DFT results

(NS2)(AsF6) (space group C2/m), (10-1) surface
functional: r²SCAN+rVV10
E_surf: 0.20 J m⁻²

MnCo3(110) surface (space group P4/mmm)
functional: r²SCAN
E_surf: 2.61 J m⁻²

CsScTe2(10-17) surface (space group R-3m)
functional: r²SCAN+rVV10
E_surf: 0.38 J m⁻²

rhombohedral Ca3SiO5 (space group R3m), (01-12) surface
functional: r²SCAN
E_surf: 1.26 J m⁻²

Bi4InS7(001) surface (space group Cm)
functional: r²SCAN+rVV10
E_surf: 0.30 J m⁻²

TiTaRe2(0001) surface (space group R-3m)
functional: r²SCAN
E_surf: 3.51 J m⁻²

DyScS3(101) surface (space group Pnma)
functional: r²SCAN
E_surf: 0.78 J m⁻²

Bi4Pt4O13(110) surface (space group F-43m)
functional: r²SCAN
E_surf: 0.89 J m⁻²

Co3PtBe4(201) surface (space group P4/mmm)
functional: r²SCAN
E_surf: 2.46 J m⁻²

KGeNbO5(1-10) surface (space group P-1)
functional: r²SCAN+rVV10
E_surf: 1.02 J m⁻²

ordered Ge0.5Si0.5B3(130) surface (space group Imma)
functional: r²SCAN
E_surf: 2.36 J m⁻²

MnFeRu2Ga2(0001) surface (space group P-3m1)
functional: r²SCAN
E_surf: 1.77 J m⁻²

NaPbMgInSe4(001) surface (space group Imma)
functional: r²SCAN
E_surf: 0.36 J m⁻²

PtSiS(001) surface (space group Pbca)
functional: r²SCAN
E_surf: 0.59 J m⁻²

La2MgO4(001) surface (space group P4_2/ncm)
functional: r²SCAN
E_surf: 1.15 J m⁻²

BaSr2BiF4(102) surface (space group P4/mmm)
functional: r²SCAN
E_surf: 0.46 J m⁻²

BaSnGe(011) surface (space group Pnma)
functional: r²SCAN
E_surf: 0.44 J m⁻²

TiSn7O16(010) surface (space group Immm)
functional: r²SCAN
E_surf: 1.17 J m⁻²

ZnBeP2ON4(041) surface (space group Cmc2_1)
functional: r²SCAN
remark: may be polar
E_surf: 1.80 J m⁻²

Sc3B4S(0001) surface (space group R-3m)
functional: r²SCAN
E_surf: 1.65 J m⁻²

boron arsenide(100) surface (space group P4_2/mnm)
functional: r²SCAN
E_surf: 0.95 J m⁻²

BaLaTi2O5N(1-11) surface (space group P1)
functional: r²SCAN
E_surf: 1.26 J m⁻²

Ti3SnO8 (space group Pm), (101) surface
functional: r²SCAN
E_surf: 0.80 J m⁻²

PbTbF5(10-11) surface (space group P3m1)
functional: r²SCAN
remark: perhaps lowered by a distortion
E_surf: 0.30 J m⁻²